Simulation summary

ωB97M-V/SMD//B3LYP-D4 with no outer waters gives the aqueous [VF3(OH)(H2O)2]⁻ ion (distorted octahedral, spin multiplicity 3) a V–F Wiberg bond index (min) of 0.45, a maximum V–F Wiberg bond index of 0.49, a V-OH bond order (Wiberg) of 0.69, a lowest V–H2O bond order (Wiberg) of 0.19 and a largest Wiberg index between vanadium and any aqua ligand of 0.22.